Simulation summary

Ta5Sb4 (I4/m), r2SCAN structure by r2SCAN → ρ₀λ product along a (constant mean free path approximation) 28.3 ×10⁻¹⁶ Ω m², c-axis ρ₀λ figure of merit in the constant-mean-free-path approximation 20.6 ×10⁻¹⁶ Ω m², ρ·λ (constant-MFP model, with ρ taken as 3/Tr σ) 25.2 ×10⁻¹⁶ Ω m²
Nb5GaSn2 (I4/mcm), r2SCAN structure by LAK → ρ₀λ product along a (constant mean free path approximation) 27.7 ×10⁻¹⁶ Ω m², c-axis ρ₀λ figure of merit in the constant-mean-free-path approximation 15.6 ×10⁻¹⁶ Ω m², ρ·λ (constant-MFP model, with ρ taken as 3/Tr σ) 22.0 ×10⁻¹⁶ Ω m²
Ag2Te2O7 (Imma), r2SCAN structure, axes a < c < b by r2SCAN (remark: its Fermi surface is small, so slight doping could change this greatly; it has a gap, or nearly one, in some functional, so may be no metal) → ρ₀λ product along a (constant mean free path approximation) 289 ×10⁻¹⁶ Ω m², resistivity–mean free path product for transport along b, constant-λ approximation 209 ×10⁻¹⁶ Ω m², c-axis ρ₀λ figure of merit in the constant-mean-free-path approximation 419 ×10⁻¹⁶ Ω m², ρ·λ (constant-MFP model, with ρ taken as 3/Tr σ) 282 ×10⁻¹⁶ Ω m²
SrNi4Sn2 (I4/mcm), r2SCAN structure by PBEsol → ρ₀λ product along a (constant mean free path approximation) 18.7 ×10⁻¹⁶ Ω m², c-axis ρ₀λ figure of merit in the constant-mean-free-path approximation 10.6 ×10⁻¹⁶ Ω m², ρ·λ (constant-MFP model, with ρ taken as 3/Tr σ) 14.9 ×10⁻¹⁶ Ω m²
Ni₂LaSi (R-3m, rhombohedral) by LAK (remark: not checked against measurements) → ρ₀λ product along a (constant mean free path approximation) 9.28 ×10⁻¹⁶ Ω m², c-axis ρ₀λ figure of merit in the constant-mean-free-path approximation 26.1 ×10⁻¹⁶ Ω m², product of bulk resistivity and electron mean free path, averaged over current directions, with constant mean free path 11.8 ×10⁻¹⁶ Ω m²
GaAu (Pnma, orthorhombic), structure optimized with r2SCAN, axes chosen so that c > a > b by HSE06 → ρ₀λ product along a (constant mean free path approximation) 9.63 ×10⁻¹⁶ Ω m², resistivity–mean free path product for transport along b, constant-λ approximation 14.7 ×10⁻¹⁶ Ω m², c-axis ρ₀λ figure of merit in the constant-mean-free-path approximation 19.3 ×10⁻¹⁶ Ω m², ρ·λ (constant-MFP model, with ρ taken as 3/Tr σ) 13.4 ×10⁻¹⁶ Ω m²
Cu₄KS₃ (P4/mmm, tetragonal), r2SCAN-relaxed structure by LAK → ρ₀λ product along a (constant mean free path approximation) 21.8 ×10⁻¹⁶ Ω m², c-axis ρ₀λ figure of merit in the constant-mean-free-path approximation 104 ×10⁻¹⁶ Ω m², ρ·λ (constant-MFP model, with ρ taken as 3/Tr σ) 29.6 ×10⁻¹⁶ Ω m²
IrSc₂ (Fd-3m, cubic), r2SCAN-relaxed structure by r2SCAN → ρλ at constant λ 29.6 ×10⁻¹⁶ Ω m²
PbZnCa (P6₃/mmc, hexagonal), r2SCAN-relaxed structure by PBEsol → ρ₀λ product along a (constant mean free path approximation) 51.6 ×10⁻¹⁶ Ω m², c-axis ρ₀λ figure of merit in the constant-mean-free-path approximation 111 ×10⁻¹⁶ Ω m², ρ·λ (constant-MFP model, with ρ taken as 3/Tr σ) 62.8 ×10⁻¹⁶ Ω m²
SnCuLu (P6₃mc, hexagonal), r2SCAN-relaxed structure by r2SCAN → ρ₀λ product along a (constant mean free path approximation) 46.5 ×10⁻¹⁶ Ω m², c-axis ρ₀λ figure of merit in the constant-mean-free-path approximation 110 ×10⁻¹⁶ Ω m², ρ·λ (constant-MFP model, with ρ taken as 3/Tr σ) 57.5 ×10⁻¹⁶ Ω m²
Pd₃B (Pnma, orthorhombic), crystal structure from r2SCAN, cell edges c, a, b in order of increasing length by PBEsol → ρ₀λ product along a (constant mean free path approximation) 19.4 ×10⁻¹⁶ Ω m², resistivity–mean free path product for transport along b, constant-λ approximation 11.3 ×10⁻¹⁶ Ω m², c-axis ρ₀λ figure of merit in the constant-mean-free-path approximation 11.3 ×10⁻¹⁶ Ω m², ρ·λ (constant-MFP model, with ρ taken as 3/Tr σ) 13.2 ×10⁻¹⁶ Ω m²
L21 InAu₂Y, r2SCAN-relaxed structure by r²SCAN + spin-orbit coupling → ρλ at constant λ 12.1 ×10⁻¹⁶ Ω m²
Ni₁₂K₂As₇ (P-6, hexagonal), r2SCAN-relaxed structure by HSE06 → ρ₀λ product along a (constant mean free path approximation) 46.8 ×10⁻¹⁶ Ω m², c-axis ρ₀λ figure of merit in the constant-mean-free-path approximation 10.3 ×10⁻¹⁶ Ω m², ρ·λ (constant-MFP model, with ρ taken as 3/Tr σ) 21.5 ×10⁻¹⁶ Ω m²
antiperovskite AlLa₃N, r2SCAN-relaxed structure by r2SCAN (remark: without dispersion, so weakly bound layers or chains may lie too far apart) → ρλ at constant λ 22.6 ×10⁻¹⁶ Ω m²
Re₃B (Cmcm, orthorhombic) by r²SCAN + spin-orbit coupling (remark: not checked against measurements; the phonons aren't converged; the lattice has imaginary phonons at 295 K in one or more functionals) → ρ₀λ product along a (constant mean free path approximation) 7.63 ×10⁻¹⁶ Ω m², resistivity–mean free path product for transport along b, constant-λ approximation 19.2 ×10⁻¹⁶ Ω m², c-axis ρ₀λ figure of merit in the constant-mean-free-path approximation 9.30 ×10⁻¹⁶ Ω m², product of bulk resistivity and electron mean free path, averaged over current directions, with constant mean free path 10.3 ×10⁻¹⁶ Ω m²
mitrofanovite Pt₃Te₄ (R-3m, rhombohedral), r2SCAN-relaxed structure by HSE06 (remark: without dispersion, so weakly bound layers or chains may lie too far apart) → ρ₀λ product along a (constant mean free path approximation) 17.2 ×10⁻¹⁶ Ω m², c-axis ρ₀λ figure of merit in the constant-mean-free-path approximation 51.7 ×10⁻¹⁶ Ω m², ρ·λ (constant-MFP model, with ρ taken as 3/Tr σ) 22.1 ×10⁻¹⁶ Ω m²
β-Tl, r2SCAN-relaxed structure by r²SCAN + spin-orbit coupling (remark: the lattice has imaginary phonons at 295 K in one or more functionals) → ρλ at constant λ 10.5 ×10⁻¹⁶ Ω m²
A7 P (R-3m), r2SCAN structure by LAK (remark: without dispersion, so weakly bound layers or chains may lie too far apart) → ρ₀λ product along a (constant mean free path approximation) 47.2 ×10⁻¹⁶ Ω m², c-axis ρ₀λ figure of merit in the constant-mean-free-path approximation 77.6 ×10⁻¹⁶ Ω m², ρ·λ (constant-MFP model, with ρ taken as 3/Tr σ) 54.3 ×10⁻¹⁶ Ω m²
half-Heusler MgPdSb (F-43m) by r²SCAN + spin-orbit coupling (remark: not checked against measurements) → ρλ at constant λ 11.8 ×10⁻¹⁶ Ω m²
half-Heusler ZnNiSb by r²SCAN + spin-orbit coupling (remark: not checked against measurements) → ρλ at constant λ 10.0 ×10⁻¹⁶ Ω m²
Mo₃BaSe₃ (P6₃/m, hexagonal), r2SCAN-relaxed structure by HSE06 → ρ₀λ product along a (constant mean free path approximation) 353 ×10⁻¹⁶ Ω m², c-axis ρ₀λ figure of merit in the constant-mean-free-path approximation 15.0 ×10⁻¹⁶ Ω m², ρ·λ (constant-MFP model, with ρ taken as 3/Tr σ) 41.4 ×10⁻¹⁶ Ω m²
Nb₇BaO₉ (P4/mmm, tetragonal), r2SCAN-relaxed structure by r2SCAN → ρ₀λ product along a (constant mean free path approximation) 20.0 ×10⁻¹⁶ Ω m², c-axis ρ₀λ figure of merit in the constant-mean-free-path approximation 82.5 ×10⁻¹⁶ Ω m², ρ·λ (constant-MFP model, with ρ taken as 3/Tr σ) 26.8 ×10⁻¹⁶ Ω m²
Be₂Hf (P6/mmm, hexagonal), r2SCAN-relaxed structure by HSE06 (remark: the lattice has imaginary phonons at 295 K in one or more functionals) → ρ₀λ product along a (constant mean free path approximation) 10.3 ×10⁻¹⁶ Ω m², c-axis ρ₀λ figure of merit in the constant-mean-free-path approximation 7.40 ×10⁻¹⁶ Ω m², ρ·λ (constant-MFP model, with ρ taken as 3/Tr σ) 9.09 ×10⁻¹⁶ Ω m²
Rh₃W (P6₃/mmc, hexagonal) by RPBE (remark: not checked against measurements) → ρ₀λ product along a (constant mean free path approximation) 11.8 ×10⁻¹⁶ Ω m², c-axis ρ₀λ figure of merit in the constant-mean-free-path approximation 8.53 ×10⁻¹⁶ Ω m², product of bulk resistivity and electron mean free path, averaged over current directions, with constant mean free path 10.4 ×10⁻¹⁶ Ω m²